Computed values

| crystal | symmetry | system | functional | remark | formation energy [eV/atom] |
|---|---|---|---|---|---|
| Cu₃Ir | P6₃/mmc, hexagonal | - | PBEsol | - | 0.16 |
| Cu₄Sn₂BiSb | P-6m2, hexagonal | (1,1) superlattice | PET-MAD-S 1.6 (machine-learned potential) | - | 0.04 |
| BaCa₂Zn₂In₂ | R-3m, rhombohedral | - | PET-MAD-S 1.6 (machine-learned potential) | - | -0.42 |
| PdPtTe2 | P-3m1 | 3 + 3 superlattice | rev-vdW-DF2 | doubtful: it includes the strain energy of another functional's geometry | -0.16 |
| LaAu₄In | F-43m, cubic | - | PET-OMat-S (machine-learned potential) | - | -0.53 |
| ordered SrAgBiSe₁.₅S₁.₅ | P-1, triclinic | (2,2) superlattice | PBEsol | - | -0.87 |
| ordered ScIr₂Sn₀.₅Ge₀.₅ | P4/mmm, tetragonal | (1,1) superlattice | HSE06 | doubtful: it includes the strain energy of another functional's geometry | -0.87 |
| Ba₂SnPbO₆ | P4/mmm, tetragonal | (1,1) superlattice | SevenNet-l3i5 (machine-learned potential) | - | -1.93 |